r²SCAN+rVV10 predicts that FeNiZn2 (P4mm) has an average DOS within approximately ±0.4 eV of the Fermi level of 0.451 states/eV per atom, a spin polarization around the Fermi energy of -37.04 % and a largest on-site spin moment of 2.941 μB.
LDA predicts that a neutral Sr vacancy (site 2 of 2) in Sr3VN3 (Cmcm) (28-atom cell) has a total spin magnetic moment of the cell of 2 μB and a largest on-site spin moment of 0.500 μB.